Within HSE06, the Cd_{Zn} defect in Mg2SSe2Zn [#36] (substituted fraction x = 1/8) is found to have a length of lattice vector a of 12.39 Å, a length of lattice vector b of 7.106 Å, a cell length c of 6.618 Å, an average bond length at the dopant site (4 nearest neighbors) of 2.581 Å and a relative variation of the volume per atom of 0.983 %.

Within r²SCAN, the Ir_{Al} defect in chalcopyrite AlCuSe2 [#122] (substituted fraction x = 1/10) is found to have an energy of substitution of 3.83 eV.

CoFe2Ni2Pt [#99] was studied in MACE-MPA-0 (machine-learned potential), where its G_Hill equals 72.97 GPa, its modulus of elasticity (Hill average) equals 193.9 GPa, its C11 equals 307.7 GPa, its C12 equals 83.54 GPa, its C13 equals 170.1 GPa and its C33 equals 239.7 GPa.

Within PBEsol, a (110)-oriented surface of beta-cristobalite-type GeO2 [#122] (5.4 Å thick film) is found to have a VBM depth below vacuum of 7.99 eV.

The Cu_{Cr} defect in CrHf2Mo3 [#166] (substituted fraction x = 1/4) was studied in LDA, where its electronic density of states near the Fermi level (within about 0.4 eV) equals 0.791 states/eV per atom.

A (11-20)-oriented surface of AgCuF6 [#148] (7.9 Å thick film) was studied in r²SCAN, where its largest on-site spin moment equals 0.036 Bohr magnetons.

Within PET-OMat-S (machine-learned potential), Fe3Ni4Pd [Cmmm] is found to have an enthalpy of formation of -0.05 eV atom⁻¹.

Within PBEsol, a (001)-oriented surface of Ca3Ir4Sn4 [#217] (8.0 Å thick film) is found to have an electronic density of states near the Fermi level (within about 0.2 eV) of 0.710 states/eV per atom.

The Zn_{P} defect in a sheet of AgP2S6V (substituted fraction x = 1/4) was studied in r2SCAN+D3(BJ)-ATM (remark: not the ground state; doubtful), where its VBM depth below vacuum equals 6.15 eV.

Within PBEsol, a vanadium substitutional on Ti in CaGeO5Ti [#15] (substituted fraction x = 1/4) is found to have an energy of substitution of 2.32 eV.

Within r²SCAN, PdPt4Ru [#123] is found to have an electronic density of states near the Fermi level (within about 0.2 eV) of 1.326 states/eV per atom.

The F_{O} defect in HfOZr3 [#166] (substituted fraction x = 1/7) was studied in r2SCAN+D3(BJ), where its energy of substitution equals 2.05 eV.